Computed values

Calculations on Au2NiIn (space group I4/mmm, #139) with r2SCAN yield a formation energy per atom of -0.05 eV per atom. Calculations on TiSiC2 (space group Pmc21, #26) with LDA (remark: doubtful: it includes the strain energy of another functional's geometry) yield a formation energy per atom of -0.10 eV per atom. Calculations on RhPtAl2 (space group I4/mmm, #139) with RPA@r2SCAN yield a formation energy per atom of -1.04 eV per atom. Calculations on Ti4Mo3Pt (space group Pmmm, #47) with r2SCAN+rVV10 yield a formation energy per atom of -0.36 eV per atom. Calculations on BaCa3Al8 (space group P3m1, #156) with rev-vdW-DF2 (remark: doubtful: it includes the strain energy of another functional's geometry) yield a formation energy per atom of -0.31 eV per atom. Calculations on MgGa5 (space group P-62m, #189) with HSE06 (remark: doubtful: it includes the strain energy of another functional's geometry) yield a formation energy per atom of 0.02 eV per atom. Calculations on IrGe2 (space group P6/mmm, #191) with rVV10 (remark: doubtful: it includes the strain energy of another functional's geometry) yield a formation energy per atom of 0.58 eV per atom. Calculations on Fr2ZnF5 (space group P4/mmm, #123) with PBEsol yield a formation energy per atom of -2.26 eV per atom. With PBEsol+D3, we obtain for AgSnSb (space group F-43m, #216) a formation energy per atom of 0.07 eV per atom. Calculations on Al3Ga2NPAs3 (space group Cm, #8) with r2SCAN yield a formation energy per atom of -0.52 eV per atom. With MACE-MPA-0 (machine-learned potential), we obtain for AgInS2 (space group P3m1, #156) a formation energy per atom of -0.35 eV per atom. With optB88-vdW, we obtain for BaRh2Mg3 (space group P6/mmm, #191) (remark: doubtful: it includes the strain energy of another functional's geometry) a formation energy per atom of -0.38 eV per atom. Calculations on YRhIn2 (space group Cmcm, #63) with rev-vdW-DF2 yield a formation energy per atom of -0.62 eV per atom. Calculations on SrIrNiZn (space group R3m, #160) with PBEsol yield a formation energy per atom of -0.19 eV per atom. With PET-OMAD-S (machine-learned potential), we obtain for KNaYScTe4 (space group P2/m, #10) a formation energy per atom of -1.27 eV per atom. With r2SCAN+rVV10, we obtain for Sc6Sn2N (space group P-3m1, #164) a formation energy per atom of -0.97 eV per atom. With LAK, we obtain for Ag2AuIn (space group P4/mmm, #123) a formation energy per atom of -0.09 eV per atom. Calculations on Ba2ZnAgN (space group P4/mmm, #123) with SevenNet-0 (machine-learned potential) yield a formation energy per atom of -0.33 eV per atom. Calculations on RbCs4AuP2 (space group R-3m) with r2SCAN yield a formation energy per atom of -0.44 eV per atom. With r2SCAN, we obtain for Tl2SCl6 (space group Immm) a formation energy per atom of -0.70 eV per atom. With r2SCAN, we obtain for HfAg2In (space group F-43m, #216) a formation energy per atom of 0.03 eV per atom. With HSE06, we obtain for Ga2In2As3Sb (space group Fmm2, #42) a formation energy per atom of -0.33 eV per atom. With RPA@r2SCAN, we obtain for Li3H3P2 (space group Pm, #6) a formation energy per atom of -0.38 eV per atom. Calculations on Mo2RhPt (space group Pmmm, #47) with LDA yield a formation energy per atom of -0.29 eV per atom. With N12, we obtain for TlCu3O2 (space group P2, #3) a formation energy per atom of -0.39 eV per atom. Calculations on LiScPtSn (space group F-43m, #216) with MS2 yield a formation energy per atom of -0.97 eV per atom. With OFR2, we obtain for Ca2Mg3Zn (space group R-3m, #166) a formation energy per atom of -0.14 eV per atom. With PBEsol, we obtain for Sn4SiGe5 (space group R3m, #160) a formation energy per atom of 0.08 eV per atom. Calculations on LaTiIr2Ga (space group I-4m2, #119) with optB86b-vdW yield a formation energy per atom of -0.80 eV per atom. Calculations on ZrPdSn (space group P63mc) with HSE06 (remark: doubtful: it includes the strain energy of another functional's geometry) yield a formation energy per atom of -0.90 eV per atom. With r2SCAN+rVV10, we obtain for Ta3NbAs4O4 (space group P1, #1) a formation energy per atom of -1.42 eV per atom. Calculations on Pd6Ge2Si (space group P-6, #174) with SOGGA yield a formation energy per atom of -0.67 eV per atom.